{"formula": "Cl1 Li1", "sg": "P63mc", "case": "biaxially strained by -2.4% in the (0001) plane, cell otherwise fixed", "xc": "DFT (PBEsol)", "E(ε) − E(0) [meV atom⁻¹]": 5.173, "mean biaxial stress (tension positive) [GPa]": -1.585}
{"formula": "Mo4 S3 Se5", "sg": "P3m1", "case": "+0.8% biaxial strain parallel to (0001)", "xc": "MACE-MPA-0+D3(BJ) (machine-learned potential)", "E(ε) − E(0) [meV atom⁻¹]": 1.982, "mean biaxial stress (tension positive) [GPa]": 2.011}
{"formula": "Hf2ZrTiO8", "sg": "P2", "case": "-1% biaxial strain in the (001) plane", "xc": "PET-MAD-S 1.6 (machine-learned potential)", "E(ε) − E(0) [meV atom⁻¹]": 2.272, "mean biaxial stress (tension positive) [GPa]": -2.662}
{"formula": "Al2 Ga1 N3", "sg": "Immm", "case": "+1.6% [100] uniaxial strain, lateral dimensions fixed", "xc": "DFT (PBEsol)", "E(ε) − E(0) [meV atom⁻¹]": 3.680, "stress along the uniaxial loading direction (positive for tension) [GPa]": 8.566}
{"formula": "Pd1 Se2", "sg": "Pa-3", "case": "+1.5% biaxial strain parallel to (110)", "xc": "PET-OMAD-S (machine-learned potential)", "E(ε) − E(0) [meV atom⁻¹]": 2.349, "mean biaxial stress (tension positive) [GPa]": 1.381}
{"formula": "C5 Ge1 Si4", "sg": "R3m", "case": "+3% biaxial strain parallel to (0001)", "xc": "PET-OMat-S (machine-learned potential)", "E(ε) − E(0) [meV atom⁻¹]": 30.52, "mean biaxial stress (tension positive) [GPa]": 14.08}
{"formula": "Ga1 In3 N4", "sg": "P3m1", "case": "+2.4% biaxial strain parallel to (10-10)", "xc": "GFN1-xTB (tight binding)", "E(ε) − E(0) [meV atom⁻¹]": 8.118, "mean biaxial stress (tension positive) [GPa]": 3.257}
{"formula": "MgCdGa4O8", "sg": "F-43m", "case": "-1% biaxial strain in the (001) plane", "xc": "SevenNet-0+D3(BJ) (machine-learned potential)", "E(ε) − E(0) [meV atom⁻¹]": 1.048, "mean biaxial stress (tension positive) [GPa]": -1.504}
{"formula": "In3GaSe3S", "sg": "P3m1", "case": "+1% biaxial strain in the (0001) plane", "xc": "DFT (LDA)", "E(ε) − E(0) [meV atom⁻¹]": 1.427, "mean biaxial stress (tension positive) [GPa]": 0.922}
{"formula": "Au1 Pd1", "sg": "R-3m", "case": "+2.4% biaxial strain parallel to (0001)", "xc": "DFT (PBE)", "remark": "doubtful", "E(ε) − E(0) [meV atom⁻¹]": 12.07}
{"formula": "gamma-Si3N4", "case": "-0.5% biaxial strain parallel to (001)", "xc": "DFT (PBEsol)", "E(ε) − E(0) [meV atom⁻¹]": 0.799, "mean biaxial stress (tension positive) [GPa]": -3.036}
{"formula": "Ge3 N8 Si3", "sg": "P-6", "case": "-1.6% biaxial strain parallel to (0001)", "xc": "PET-OMat-S (machine-learned potential)", "E(ε) − E(0) [meV atom⁻¹]": 8.520, "mean biaxial stress (tension positive) [GPa]": -7.363}
{"formula": "Bi2 O7 Os2", "sg": "Fd-3m", "case": "biaxially strained by +1.5% in the (001) plane, cell otherwise fixed", "xc": "SevenNet-l3i5 (machine-learned potential)", "E(ε) − E(0) [meV atom⁻¹]": 7.063, "mean biaxial stress (tension positive) [GPa]": 5.643}
{"formula": "nevskite (BiSe)", "case": "-0.8% biaxial strain parallel to (0001)", "xc": "GFN1-xTB (tight binding)", "E(ε) − E(0) [meV atom⁻¹]": 0.796, "mean biaxial stress (tension positive) [GPa]": -0.594}
{"formula": "O1 Pb1", "case": "2D sheet, +1.5% in-plane biaxial strain", "xc": "DFT (PBEsol)", "E(ε) − E(0) [meV atom⁻¹]": 2.430, "mean in-plane 2D stress (positive = tensile) [N/m]": 0.794}
{"formula": "C1 Si7 Sn2", "sg": "P1", "case": "+1.2% biaxial strain parallel to (001)", "xc": "DFT (PBEsol)", "remark": "doubtful: it relaxed to a cell whose proportions differ from the given one's by over 8%", "E(ε) − E(0) [meV atom⁻¹]": 2.890, "mean biaxial stress (tension positive) [GPa]": 1.973}
{"formula": "O6 Pb2 Sc1 Ta1", "sg": "Pmm2", "case": "+2% [001] uniaxial strain, lateral dimensions fixed", "xc": "MACE-MPA-0 (machine-learned potential)", "E(ε) − E(0) [meV atom⁻¹]": 1.511, "stress along the uniaxial loading direction (positive for tension) [GPa]": 1.579}
{"formula": "Cd2 Se3 Sn2 Te1", "sg": "Pmmm", "case": "biaxially strained by +2.25% in the (001) plane, cell otherwise fixed", "xc": "PET-OMAD-S (machine-learned potential)", "E(ε) − E(0) [meV atom⁻¹]": 9.866, "mean biaxial stress (tension positive) [GPa]": 2.627}
{"formula": "C1 N2 Ta3", "sg": "Imm2", "case": "biaxially strained by +3% in the (001) plane, cell otherwise fixed", "xc": "MACE-MPA-0 (machine-learned potential)", "E(ε) − E(0) [meV atom⁻¹]": 35.95, "mean biaxial stress (tension positive) [GPa]": 15.51}
{"formula": "Fe1 Sn2 W1", "sg": "P21", "case": "+1.6% biaxial strain parallel to (010)", "xc": "PET-OMat-S (machine-learned potential)", "E(ε) − E(0) [meV atom⁻¹]": 4.955, "mean biaxial stress (tension positive) [GPa]": 2.692}
{"formula": "AlF3", "sg": "Pm-3m", "case": "+1.5% uniaxial strain along [001]", "xc": "SCAN", "E(ε) − E(0) [meV atom⁻¹]": 1.360, "stress along the uniaxial loading direction (positive for tension) [GPa]": 4.671}
{"formula": "Ga1 Te1", "case": "2D sheet, +6% in-plane biaxial strain", "xc": "DFT (PBEsol)", "E(ε) − E(0) [meV atom⁻¹]": 51.68, "mean in-plane 2D stress (positive = tensile) [N/m]": 3.424}
{"formula": "BaSrF4", "sg": "P4/nmm", "case": "+1% biaxial strain in the (001) plane, other dimensions held", "xc": "DFT (LDA)", "E(ε) − E(0) [meV atom⁻¹]": 2.018, "mean biaxial stress (tension positive) [GPa]": 1.887}
{"formula": "Mo1 W7", "sg": "P-4m2", "case": "[001] axis strained uniaxially by -0.8%", "xc": "GFN1-xTB (tight binding)", "E(ε) − E(0) [meV atom⁻¹]": 1.928, "stress along the uniaxial loading direction (positive for tension) [GPa]": -4.412}